Simulation summary

titanium nitride (110) surface, 8.9 Å thick | PBE (remark: doubtful: it includes the strain energy of another functional's geometry) | surface energy: 2.61 J/m2
LiInO (110) surface in No. 123, 10.4 Å thick | LDA | work function: 4.24 eV
AlGaNAs in No. 156, neutral hydrogen interstitial, simulation box of 36 atoms | LDA | density of states within about 0.4 eV of the Fermi level: 0.168 states/eV per atom
SnGe10Si in No. 6, neutral native germanium interstitial, simulation box of 24 atoms | r2SCAN | density of states within about 0.4 eV of the Fermi level: 0.160 states/eV per atom